First-principles data

With r²SCAN with semicore states, we obtain for an O atom (bonded to 1 In and 2 Zn at 1.90 to 2.11 Å) in amorphous multicomponent oxide with In, Ga and Zn cations in a mole ratio of 1:3:6 (defect-free, melt-quenched sample 8) (remark: such values missed their lab check; a learned potential made the glass) a ¹⁷O quadrupole coupling constant (C_Q) of 5.17 MHz.
Calculations on an O atom (bonded to 1 In and 2 Ga at 1.83 to 2.17 Å) in a-InGaO (In:Ga = 1:2) (defect-free, melt-quenched sample 6) with r²SCAN with semicore states (remark: such values missed their lab check; a learned potential made the glass) yield a ¹⁷O quadrupole coupling constant (C_Q) of -5.74 MHz.
Calculations on an O atom (of a hydroxyl; neighbours Ga at 1.90 Å (which has 4 O), In at 2.25 Å (6 O), Zn at 2.25 Å (5 O); H at 0.970 Å; 0.97 Å from the defect) at an O vacancy holding two H (charge +2; as one H on metal and a hydroxyl; the missing O was bonded to 1 In, 2 Ga and 1 Zn; nearest metals Ga at 1.8 Å, Ga at 2.3 Å, In at 2.4 Å, Zn at 2.8 Å and Ga at 3.4 Å) in amorphous multicomponent oxide with In, Ga and Zn cations in a mole ratio of 2:3:1 with LAK on r²SCAN geometries (remark: such values missed their lab check; a learned potential made the glass) yield a ¹⁷O quadrupole coupling constant (C_Q) of -6.61 MHz and an asymmetry ηQ of the quadrupole coupling tensor of 0.23.
With LAK on r²SCAN geometries, we obtain for an O atom (bonded to 1 In and 2 Ga; 3.08 Å from the defect) at an O vacancy (charge +2; the missing O was bonded to 1 In, 1 Ga and 1 Zn; nearest metals In at 2.1 Å, Zn at 2.3 Å, Ga at 2.6 Å, Ga at 3.7 Å and Ga at 3.9 Å) in amorphous multicomponent oxide with In, Ga and Zn cations in a mole ratio of 1:2:1 (remark: such values missed their lab check; a learned potential made the glass) a ¹⁷O quadrupole coupling constant (C_Q) of 4.52 MHz.
With DFT (r2SCAN), we obtain for an O atom (bonded to 4 In; 3.34 Å from the defect) at interstitial H (charge -1; as a hydroxyl; nearest metals In at 2.4 Å, In at 2.5 Å, In at 2.7 Å, In at 2.9 Å and In at 2.9 Å) in non-crystalline In2O3 (remark: such values missed their lab check; a learned potential made the glass; it may ionize in a larger cell; metals trap two of the electrons, and in HSE06 such forms are almost never as stable as charge +1; includes a lasting rearrangement of the glass) a ¹⁷O quadrupole coupling constant (C_Q) of 1.88 MHz and an asymmetry ηQ of the quadrupole coupling tensor of 0.30.
With LAK on r²SCAN geometries, we obtain for an O atom (bonded to 1 Ga and 3 Zn at 1.84 to 2.11 Å) (the lower in coupling of 2 such) in a-GaZnO (Ga:Zn = 1:1) (defect-free, melt-quenched sample 7) (remark: such values missed their lab check; a learned potential made the glass) a ¹⁷O quadrupole coupling constant (C_Q) of -2.51 MHz.
With HSE06 on r²SCAN geometries, we obtain for an O atom (bonded to 3 Ga and 1 Zn; 2.94 Å from the defect) at interstitial H (charge +1; as a hydroxyl; nearest metals Zn at 2.4 Å, Ga at 2.4 Å, Ga at 2.5 Å, Zn at 2.6 Å and Ga at 2.7 Å) in a-GaZnO (Ga:Zn = 2:1) (remark: such values missed their lab check; a learned potential made the glass) a ¹⁷O quadrupole coupling constant (C_Q) of 4.12 MHz.
With r²SCAN with semicore states, we obtain for an O atom (bonded to 2 In and 1 Ga at 1.87 to 2.18 Å) in amorphous In-Ga-Zn oxide (In:Ga:Zn = 1:4:1) (defect-free, quenched sample 6) (remark: such values missed their lab check; a learned potential made the glass) a ¹⁷O quadrupole coupling constant (C_Q) of 5.33 MHz.
With DFT (r2SCAN), we obtain for an O atom (bonded to 4 In; 3.15 Å from the defect) at interstitial H (charge -1; as a hydroxyl; nearest metals In at 2.5 Å, In at 2.5 Å, In at 2.8 Å, In at 3.0 Å and In at 3.3 Å) in a-InGaO (In:Ga = 3:1) (remark: such values missed their lab check; a learned potential made the glass; it may ionize in a larger cell; metals trap two of the electrons, and in HSE06 such forms are almost never as stable as charge +1; includes a lasting rearrangement of the glass) a ¹⁷O quadrupole coupling constant (C_Q) of -2.54 MHz and an asymmetry ηQ of the quadrupole coupling tensor of 0.82.
With LAK on r²SCAN geometries, we obtain for an O atom (bonded to 2 In and 2 Zn; 2.86 Å from the defect) at an O vacancy holding one H (charge -1; as H on metal; the missing O was bonded to 2 In and 1 Zn; nearest metals In at 1.4 Å, In at 2.0 Å, Zn at 3.1 Å, Zn at 3.2 Å and In at 3.7 Å) in a-InZnO (In:Zn = 2:1) (remark: such values missed their lab check; a learned potential made the glass; metals trap two of the electrons, and in HSE06 such forms are almost never as stable as charge +1; includes a lasting rearrangement of the glass) a ¹⁷O quadrupole coupling constant (C_Q) of 2.36 MHz.
Calculations on an O atom (bonded to 1 Ga and 3 Zn at 1.87 to 2.09 Å) (the lower in coupling of 2 such) in a-GaZnO (Ga:Zn = 1:5) (defect-free, melt-quenched sample 4) with LAK on r²SCAN geometries (remark: such values missed their lab check; a learned potential made the glass) yield a ¹⁷O quadrupole coupling constant (C_Q) of 2.13 MHz.
Calculations on an O atom (of a hydroxyl; neighbours Zn at 2.01 Å (which has 4 O), Ga at 2.03 Å (5 O), Zn at 2.12 Å (4 O); H at 0.992 Å; 0.99 Å from the defect) at interstitial H (charge +1; as a hydroxyl; nearest metals Ga at 2.4 Å, Zn at 2.4 Å, Zn at 2.6 Å, In at 2.6 Å and In at 2.7 Å) in amorphous In-Ga-Zn oxide (In:Ga:Zn = 3:2:1) with HSE06 on r²SCAN geometries (remark: such values missed their lab check; a learned potential made the glass) yield a ¹⁷O quadrupole coupling constant (C_Q) of -4.57 MHz and an asymmetry ηQ of the quadrupole coupling tensor of 0.80.
With HSE06 on r²SCAN geometries, we obtain for an O atom (bonded to 1 In and 3 Ga; to 1 In and 2 Ga without the defect; 3.24 Å from the defect) at an O vacancy holding one H (charge -1; as H on metal; the missing O was bonded to 2 In and 1 Ga; nearest metals Ga at 1.5 Å, In at 2.0 Å, In at 2.6 Å, In at 3.2 Å and Ga at 3.2 Å) in amorphous In-Ga oxide (In:Ga = 2:1) (remark: such values missed their lab check; a learned potential made the glass; it may ionize in a larger cell; metals trap two of the electrons, and in HSE06 such forms are almost never as stable as charge +1) a ¹⁷O quadrupole coupling constant (C_Q) of 3.35 MHz.
Calculations on an O atom (bonded to 1 In and 2 Ga at 1.89 to 2.17 Å) in amorphous In-Ga oxide (In:Ga = 1:1) (defect-free, quenched sample 6) with r²SCAN with semicore states (remark: such values missed their lab check; a learned potential made the glass) yield a ¹⁷O quadrupole coupling constant (C_Q) of 4.09 MHz.
With HSE06 on r²SCAN geometries, we obtain for an O atom (bonded to 4 Zn; 3.16 Å from the defect) at an O vacancy holding one H (charge -1; as H on metal; the missing O was bonded to 1 In and 3 Zn; nearest metals Zn at 1.6 Å, Zn at 1.9 Å, In at 2.1 Å, Zn at 2.5 Å and Zn at 3.1 Å) in amorphous In-Zn oxide (In:Zn = 1:5) (remark: such values missed their lab check; a learned potential made the glass; it may ionize in a larger cell; metals trap two of the electrons, and in HSE06 such forms are almost never as stable as charge +1) a ¹⁷O quadrupole coupling constant (C_Q) of 3.26 MHz.
Calculations on an O atom (bonded to 3 Ga; 3.65 Å from the defect) at an O vacancy holding one H (charge -1; as H on metal; the missing O was bonded to 3 Ga; nearest metals Ga at 1.4 Å, Ga at 1.5 Å, Ga at 2.6 Å, Ga at 2.8 Å and Ga at 3.4 Å) in amorphous Ga2O3 with LAK on r²SCAN geometries (remark: such values missed their lab check; a learned potential made the glass; the structure isn't a minimum in HSE06; metals trap two of the electrons) yield a ¹⁷O quadrupole coupling constant (C_Q) of 6.12 MHz.